r2SCAN on r2SCAN+rVV10 geometries run on Ru(0001)-(2×2) with 0.25 ML of O in hcp sites, adsorbed product of the step Ru(EtCp)2 → Ru(EtCp)* + EtCp*, surface coverage 0.99 nm⁻² (remark: the product may have lower forms) finished: Φ (with adsorbate) = 3.52 eV
r2SCAN-D4//ωB97X-D3(BJ) run on gas-phase dissociative ionization e⁻ + Pd(allyl)H → PdH + allyl⁺ + 2 e⁻ (remark: not checked against measurements) finished: 0 K thermochemical threshold energy = 10.51 eV